Computed values

An ordered monolayer of the phosphonic acid C8H19O3P (R-PO(OH)2 → RPO3H* + ½ H2, R = octyl) on bare W(110) (4.72 molecules per nm², 1 per cell) was studied in BEEF-vdW on rev-vdW-DF2 geometries (remark: this kind of calculation missed its lab check; such changes were mostly too negative), where its coating-induced work function change equals -3.03 eV. The removal of one surface atom as ZnF2(g) on surface-fluorinated wurtzite ZnO(0001) bearing 5.6 × 10¹⁴ bridging F/cm², after adsorption of 1.8 × 10¹⁴ HF molecules/cm² (surface area of 1.08 nm² per cell) was studied in rev-vdW-DF2//r2SCAN+rVV10 (remark: not checked against measurements; a rebuilt layer, which a real surface needn't reach; an upper bound; the polar slab has an unscreened field), where its removal energy at the easiest site found, with any ligands taken from the surface equals 3.47 eV. ScNi [Pm-3m] was studied in RPBE (remark: not checked against measurements), where its ρ₀λ product (constant mean free path approximation) equals 7.46 ×10⁻¹⁶ Ω m². An O atom (bonded to 2 In and 2 Ga; 3.30 Å from the defect) at an O vacancy (charge +2; the missing O was bonded to 2 In and 1 Zn; nearest metals Zn at 2.0 Å, In at 2.0 Å, In at 2.6 Å, Ga at 3.1 Å and Ga at 3.2 Å) in non-crystalline InGaZnO4 formed by cooling at 270 kelvin per picosecond was studied in HSE06 on r2SCAN geometries (remark: such values missed their lab check; a learned potential made the glass), where its ¹⁷O NMR quadrupolar coupling parameter C_Q equals 3.80 MHz. The reaction [C6H6N]* + Mo(CO)6 → [C6H6N]Mo(CO)5* + CO at a full inhibitor layer of aniline (bound by aniline + OH* → C6H6N* + H2O; 4.5 per nm²) on amorphous Al2O3 with 7.2 OH per nm² (1.11 nm² cell, gas at 10 Pa) was studied in transition-state theory on HSE06-D3(BJ)//r2SCAN+rVV10 (remark: not checked against measurements; from a constrained structure, not a true saddle; one patch of a glass that a learned potential made; the slab has a lower form; with estimated vibrations), where its Arrhenius parameter Ea for the rate constant from the adsorbed state at 250 °C equals 6.43 eV, its log10 of the rate constant from the adsorbed state in s⁻¹ at 250 °C equals -49.7 and its log10 of the probability of reaction per gas-surface collision at 250 °C equals -63.4. Within r2SCAN+rVV10, one NH3 molecule in methyl-terminated OSG (SiCOH) with Me/Si ≈ 0.67 (Si27C18O45H54 cell) (solute at rest in its lowest-energy site in one amorphous cell, centred 3.16 Å from the nearest atom of the solute-free host, minimum solute–host separation r(H–O) = 2.34 Å) (remark: the glass is a bond-switching model) is found to have a guest harm. vib. freq. (7th highest, glass fixed) of 280 cm⁻¹, a guest harm. vib. freq. (8th highest, glass fixed) of 250 cm⁻¹, a guest harm. vib. freq. (9th highest, glass fixed) of 130 cm⁻¹, a guest harm. vib. freq. (10th highest, glass fixed) of 110 cm⁻¹, a guest harm. vib. freq. (11th highest, glass fixed) of 90 cm⁻¹ and a guest harm. vib. freq. (12th highest, glass fixed) of 70 cm⁻¹. Within harmonic transition-state theory on rev-vdW-DF2, Mo(110): cyclo[CH2CH2CH2CH2CHCH]* → cyclo[CH2CH2CH2CHCHCH]* + H* (remark: this method missed its lab check on barriers) is found to have a log10 of the forward rate coefficient in s⁻¹ at 200 °C of 11.9, a log10 of the forward rate coefficient in s⁻¹ at 300 °C of 12.1, a log10 of the forward rate coefficient in s⁻¹ at 400 °C of 12.2, a log10 of the reverse rate constant in s⁻¹ at 300 °C, per site at unit coverages of 6.3 and a log10 of the probability of reaction per surface impingement from the gas at 300 °C of 0.0. The substitutional Mg-Cl pair (both on Cu sites) in Cu (copper) [Fm-3m] (supercell with 108 lattice sites) was studied in RPBE on rescaled r2SCAN geometries (remark: not checked against measurements; only an order of magnitude, with no vibrational entropy), where its base-10 logarithm of the mass-action constant for pair formation at 100 °C (dilute solution, concentrations per host atom) equals 4.1 and its base-10 logarithm of the mass-action constant for pair formation at 400 °C (dilute solution, concentrations per host atom) equals 2.8. substitutional Sb on the W site in freestanding 2H-WSe2 monolayer was studied in rev-vdW-DF2 (remark: a lower bound, as the guest's own compounds aren't counted; not checked against measurements), where its W-rich formation energy for charge state q = 0, with antimony supplied from solid Sb equals 4.47 eV and its Se-rich formation energy for charge state q = 0, with antimony supplied from solid Sb equals 2.99 eV. Ga migration by the interstitial mechanism in monoclinic ZrO2 [P21/c] (path: the lowest for long-range travel along one line, charge +1) was studied in DFT (r2SCAN) (remark: a rival form or path lies close; not checked against measurements), where its lowest principal value of the elastic dipole difference, saddle point minus orientation-averaged ground state (positive = expansive) equals 0.0 eV, its intermediate principal value of the saddle-point elastic dipole tensor relative to the orientation-averaged ground state (positive = expansive) equals 14.3 eV and its max. principal value of the migration dipole tensor, transition state minus orientational average of the ground state (> 0 for expansion) equals 17.9 eV. Within r2SCAN on HSE06 geometries, a Vac_Zr center in zircon (ZrSiO4) (charge +1, spin 1/2, about C1 symmetry, nucleus: O with 1 Si at 1.60 Å and 2 Zr at 2.15 to 2.30 Å, 2.76 Å from the atom with the most spin) (remark: the state is in doubt; in a test radical the isotropic part was over 25% off the all-electron value) is found to have a ¹⁷O hyperfine coupling (Axx + Ayy + Azz)/3 of -2.49 MHz and a ¹⁷O anisotropic hfi parameter (A∥ − a)/2 of -5.74 MHz. a regular Zn-O bond near the interface of amorphous SiO2 on amorphous InGaZnO4 (model 2) (0.1 Å into the amorphous SiO2 from interface 1, total charge 0, reaction: Zn-O + HF → Zn-F + H-O) was studied in r2SCAN+rVV10 (remark: one path at one site in one model; may include a change elsewhere in the stack; not checked against measurements), where its ΔEIS vs. neutral site + HF(g) equals -0.20 eV, its ETS − E(site⁰) − E(HF, gas) equals 0.25 eV and its final-state energy relative to the isolated neutral site and gas-phase HF equals -0.71 eV. In2O3 (cubic, Ia-3) with a substitutional Tl content of 9.5×10²⁰/cm³ (3.12% of In lattice sites) (neutral impurity under periodic boundary conditions, site surrounded by 6 O, site-symmetry group 2, cell held at the undoped r2SCAN lattice, without spin-orbit coupling) was studied in DFT (r2SCAN) (remark: not checked against measurements; another form is close in energy, and other methods may prefer it), where its valence-band shift ΔEv relative to the undoped crystal, aligned at the host cores equals 0.006 eV, its unfolded spectral weight of the valence band maximum equals 99 %, its percentage contribution of thallium to the valence band maximum (VBM) equals 1.2 %, its energy shift of the bottom of the conduction band on doping, with the cores of the host atoms lined up equals -0.069 eV, its spectral weight retained by the conduction band edge equals 99 % and its thallium character of the conduction band edge equals 3.8 %. a slab model of the tetragonal HfO2 (100) surface (P42/nmc, free-standing, 16 cation layers) (hkl relative to a 3.6 Å × 3.6 Å × 5.2 Å cell, unpassivated) was studied in one-shot HSE06 on r2SCAN+rVV10 orbitals and geometries (remark: this method missed its lab check; the k-mesh can miss a band edge), where its mean bulk-based ionization potential (IP) of the top and bottom surfaces equals 6.91 eV. Within r2SCAN + a Boltzmann size-effect model, tetragonal YC2 [I4/mmm] ((111) top surface, current along [1-10], single crystal with fully diffuse surfaces) (remark: not checked against measurements; its bulk resistivity comes from a calculation that missed its lab check) is found to have a ρ(295 K) of a square wire, w = h = 5 nm of 37.8 μΩ cm, a ρ(295 K) of a square wire, w = h = 10 nm of 27.5 μΩ cm and a ρ(295 K) of a square wire, w = h = 20 nm of 22.3 μΩ cm. Within DFT (r2SCAN), Rh (elemental rhodium) [Fm-3m] ((111) biaxial tension, equal in-plane strains, zero out-of-plane normal stress) (remark: not checked against measurements; run without spin, though a magnetic state lies lower at the highest stress; in r2SCAN an instability sets in before the peak) is found to have a theoretical strength σth under biaxial loading (first maximum of true stress vs. strain) of 33.5 GPa, an in-plane equibiaxial strain ΔL/L0 at the stress peak of 14 % and an ideal strength normalized by the biaxial modulus of 0.055. A recoiling N atom in AlN [P63mc] (wurtzite structure, bonded to 4 Al, 192-atom cell at 0 K, kicked along [-0.37 1 -0.63 0.32], 20° from pointing at a bonded neighbour, on a line that passes 0.7 Å from the Al atom 1.8 Å ahead, one trajectory after a recoil of 39.1 eV) was studied in r2SCAN molecular dynamics, where its kinetic energy of the primary knock-on atom at 2.42 fs equals 33.27 eV, its kinetic energy of the primary knock-on atom at 3.41 fs equals 25.68 eV, its kinetic energy of the primary knock-on atom at 5.59 fs equals 11.43 eV, its kinetic energy of the primary knock-on atom at 7.84 fs equals 13.98 eV, its kinetic energy of the primary knock-on atom at 11.87 fs equals 11.30 eV and its kinetic energy of the primary knock-on atom at 17.14 fs equals 10.52 eV. Within LC-ωPBE-D3(BJ)/SMD//B3LYP-D4, Ge–H cleavage of Ge(GeH3)2(OH)-H by HF2⁻ (germanium cluster model, aqueous) (associative attack at 1 molar etchant, with 3 more water molecules included explicitly) (remark: this method missed its lab check; no saddle was found, so a constrained structure stands in for it) is found to have a G(TS1) − G(separated reactants) for Ge–F formation at 25 °C of 59.1 kJ mol⁻¹. H2O adsorbed on Mo/Si-terminated tetragonal MoSi2(110) was studied in rev-vdW-DF2, where its shortest O–Mo bond length between adsorbate and surface equals 2.35 Å and its O–H bond length in the adsorbate equals 0.98 Å. Within r2SCAN-D4//ωB97X-D3(BJ), the gas-phase dissociation Si(NMe2)2(OH) → Si(NMe2)2 + OH (remark: not checked against measurements) is found to have a bond dissociation energy D_0 of 3.60 eV. Within DD-PBE0 on HSE06 geometries, the F_C-Vac_C associate in 4H-carborundum [P63mc] (4H polytype, charge +2, spin 1/2, on the quasi-cubic site of C and the quasi-cubic site of C, about C1 symmetry, nucleus: Si with 3 C at 1.86 to 1.91 Å and 1 Si at 2.60 Å, 3.2 Å from the atom with the most spin) is found to have a N↑ − N↓ in the atom's Voronoi cell of 0.184 electrons. a (001)-oriented SrTiO3/SrSnO3 perovskite superlattice (1:1 cation-layer sequence, relaxed to zero stress, P1, apc ≤ bpc) was studied in r2SCAN+rVV10 (remark: not checked against measurements; its symmetry isn't settled), where its cell length a equals 3.951 Å, its lattice parameter b equals 3.956 Å, its c lattice parameter equals 3.995 Å, its volume per formula unit equals 62.45 Å³, its mean bridging-anion bond angle between neighbouring octahedra equals 166.3 degrees and its maximum lattice angle deviation from 90° equals 0.2 degrees. an isolated neutral N–Ba atom pair (head-on impact, CM-frame energies, lowest electronic state obtained) was studied in scalar-relativistic ωB97M-V (remark: not checked against measurements), where its minimum interatomic separation R_min in a collision at 1000 eV equals 0.460 Å and its minimum interatomic separation R_min in a collision at 3000 eV equals 0.2963 Å. Within r2SCAN + Landauer transport, the asymmetric 33.6° grain boundary (-2 -13 5)/(-3 -3 2) (Σ33) in fcc Al (remark: this method missed its lab check) is found to have a specific resistance (resistance × area) of 0.405 fΩ m², a mean electron reflectivity seen from the (-2 -13 5) grain of 37.3 %, a mean electron reflectivity seen from the (-3 -3 2) grain of 35.2 % and an areal Landauer conductance of 0.8950 ×10¹⁵ S/m². Within HSE06 on r2SCAN geometries, a Ga atom (bonded to 4 O; to 5 O without the defect; 2.21 Å from the defect) at an O vacancy holding one H (charge -1; as H on metal; the missing O was bonded to 1 In and 3 Ga; nearest metals In at 2.0 Å, Ga at 2.1 Å, Ga at 2.2 Å, Ga at 2.4 Å and Ga at 3.2 Å) in amorphous oxide of In and Ga in the atomic ratio 1:2 (remark: such values missed their lab check; a learned potential made the glass; metals trap two of the electrons, and in HSE06 such forms are almost never as stable as charge +1) is found to have a NQCC C_Q for Ga-71 of -20.2 MHz. Within TASK on r2SCAN geometries, F-43m GaAs containing 6.9×10²⁰ cm⁻³ of Te_As defects (3.12% of As sites) (periodic dopants in charge state q = 0, undoped lattice parameters from r2SCAN, w/o SOC) (remark: not checked against measurements) is found to have a free-electron-to-donor ratio n/ND of 1. The etch step *AlBr + *Br → AlBr2(g) (the Al is an adatom, and takes Br from the terrace) on RuAl(110) surface carrying 1.0 Br atoms per nm² on its terrace (surface area of 1.00 nm² per cell) was studied in rev-vdW-DF2//r2SCAN+rVV10 (remark: not checked against measurements; its electronic state is in doubt; r2SCAN+rVV10's magnetism here may be an artefact; the open-shell product is less sure), where its ΔE to the separated products equals 3.97 eV and its product desorption energy equals 3.53 eV. Within binary-encounter-Bethe (BEB) theory on Hartree-Fock orbitals with an ωB97M-V threshold, gaseous CoCl2(NCMe) (name: (acetonitrile)dichlorocobalt) (remark: not checked against measurements; Hartree-Fock's electronic state may differ from DFT's) is found to have an electron-impact ionisation rate coefficient for Maxwellian electrons at kT = 2 eV of 3.4e-16 m³/s, an electron-impact ionisation rate coefficient for Maxwellian electrons at kT = 3 eV of 2.9e-15 m³/s, an electron-impact ionisation rate coefficient for Maxwellian electrons at kT = 5 eV of 1.9e-14 m³/s and an electron-impact ionisation rate coefficient for Maxwellian electrons at kT = 10 eV of 1e-13 m³/s. A Ti_i center in ZnTe (zinc telluride) was studied in hybrid DFT (HSE06) (remark: a lower state may be missing; spin-orbit coupling matters here, and is left out; less sure for a partly filled d or f shell; this method missed its lab check), where its ε(2+/+) − Ev equals 0.90 eV and its Ec − ε(2+/+) equals 1.43 eV. Sc-doped wurtzite GaN with Sc on 50% of cation sites, confined to alternate (0001) planes (no external stress, supercell composition Ga24Sc24N48) was studied in DFT-LDA (remark: not checked against measurements), where its basal-plane static dielectric constant at fixed strain equals 11.98 and its εzz (static, z ∥ c) at constant strain equals 14.05. A Cl atom (bonded to Si; one of 2 alike) of intact adsorbed SiH2Cl2 on TiSi2(001) (Strukturbericht C54, clean surface) (surface coverage 0.64 nm⁻²) was studied in RPBE ΔSCF on r2SCAN+rVV10 geometries (remark: its lab check passed, but had no case like this; the thin slab distorts; the surface is metastable, as it has a lower form; at best metastable, as a reacted form is lower), where its chlorine 2p3/2 electron binding energy below the Fermi level after calibration against a single experimental peak equals 198.81 eV. Within transition-state theory on rev-vdW-DF2//r2SCAN+rVV10, the reaction HfCp(NMe2)3 → Hf(C5H5)(NMe2)2* + NMe2* (HfCp(NMe2)3 = (cyclopentadienyl)tris(dimethylamido)hafnium) at a full inhibitor layer of butanoic acid (bound by nPrCOOH → C4H7O2* + ½ H2; 6.3 per nm²), less one molecule per cell, on bare Ru(0001) (1.57 nm² cell, gas at 10 Pa) (remark: not checked against measurements; from a constrained structure, not a true saddle; with estimated vibrations) is found to have a log10 of the rate constant from the adsorbed state in s⁻¹ at 250 °C of -50.2.